| formula | space group | system | functional | remark | result |
|---|---|---|---|---|---|
| SrCu2SiS4 | I-42m | - | PET-OMAD-S (machine-learned potential) | without LO-TO splitting | highest zone-center phonon frequency 515 cm⁻¹ |
| ordered W0.25Mo0.75Se2 | P-6m2 | substitutional Sb on the W site (Sb_W), 1 out of 4 | DFT-LDA | doubtful: it includes the strain energy of another functional's geometry | substitution energy 4.66 eV |